DFT results

Crystal  Symmetry  System  Functional  Result
RhW  P4/mmm, no. 123  (101) surface plane  r2SCAN  WF 5.1 eV
PrNi4B  P6/mmm  -  r2SCAN  formation energy per atom -0.4 eV atom⁻¹
Co$_{2}$Hf$_{6}$O  C2/m, no. 12  -  r2SCAN  largest local moment 0.85 μB; volume magnetization μ$_{0M}$ 0.00 T; unsigned degree of spin polarisation at E$_{F}$ 0.00 %; FM stabilisation energy against the most favourable competing order -10 meV per magnetic atom
LaNF  C2/m  -  r2SCAN  volume 16 A^3/atom